BaO3Ti [C2221, orthorhombic], Se_{O} defect (site 3 of 5), substituted fraction x = 1/18
functional: DFT-r2SCAN
remark: doubtful
substitution energy E_sub: 4.6 eV

Al2AsGaN2 [P1, triclinic], Cd_{Ga} defect (site 1 of 2), substituted fraction x = 1/8
functional: DFT-PBEsol
density of states within about 0.4 eV of the Fermi energy: 0.071 states/eV per atom